Simulation summary

We ran r2SCAN+rVV10 on HfC(001) (rock salt structure) with a RuAl(110) overlayer and found that its work of separation is 2.98 J/m², its work of adhesion (at most twice the metal's surface energy) is 2.98 J/m², its contact angle is 84.0 degrees and its spacing is 1.71 Å.
We ran r2SCAN+rVV10 on ZnTiO3(10−14) (ilmenite structure) with a Ru(0001) overlayer (remark: this method failed a lab check: a work of adhesion's change between two substrates) and found that its work of separation is 1.63 J/m², its work of adhesion (at most twice the metal's surface energy) is 1.63 J/m² and its contact angle is 120 degrees.
When P42/mnm CoGa3(100) on Amm2 BaTiO3(100) is calculated with r2SCAN+rVV10 (remark: this method failed a lab check: work of separation), the work of separation is 1.68 J/m².
We ran r2SCAN+rVV10 on P21/c HfO2(111) on Pmn21 AgCu2PS4(010) and found that its work of separation is 0.564 J/m², its shortest distance across is 1.99 Å and its interface dipole is -0.128 eV.
When HfO2(101) (tetragonal zirconia structure) with a Pt(111) overlayer is calculated with r2SCAN+rVV10 (remark: this method failed a lab check: a work of adhesion's change between two substrates), the work of separation is 1.30 J/m², the work of adhesion (at most twice the metal's surface energy) is 1.30 J/m² and the contact angle is 112 degrees.
We ran r2SCAN+rVV10 on Pm-3m NbIr3(110) on Fm-3m Pd(110), fit 3 and found that its work of separation is 5.84 J/m², its shortest distance across is 2.70 Å and its contact potential is -0.925 eV.
We ran r2SCAN+rVV10 on C2/m BaBiO3(20-1) on P-3m1 Tm2O2S(0001) and found that its work of separation is 0.685 J/m², its shortest distance across is 2.15 Å and its interface dipole is -1.73 eV.
When Pt2B(10-10) with a Mg(0001) overlayer is calculated with r2SCAN+rVV10, the work of separation is 3.14 J/m², the shortest distance across is 2.52 Å and the contact potential is -1.42 eV.